Computed values

Within DFT-PBEsol, trigonal Ca3N2(11-20) (space group P-3m1, #164) (5.8 Å film) is found to have an ionization energy of 2.94 eV. Within DFT (LDA), MAX-phase Ti2GaN is found to have a density of states within about 0.4 eV of the Fermi level of 0.443 states/eV per atom.